Simulation summary

reaction Mo(PhEt)2(g) + 11 CH3OH(g) → Mo(s) + 11 CO(g) + 16 CH4(g), PhEt: ethylbenzene
functional: ωB97M(2) with measured sublimation enthalpies
remark: the same calculation in ωB97M-V missed its lab check
reaction enthalpy at 298 K: -3.93 eV

reaction RuOF4(g) + 2 H2O(g) → Ru(s) + 3/2 O2(g) + 4 HF(g)
functional: CCSD(T) with measured sublimation enthalpies
reaction enthalpy at 298 K: 1.14 eV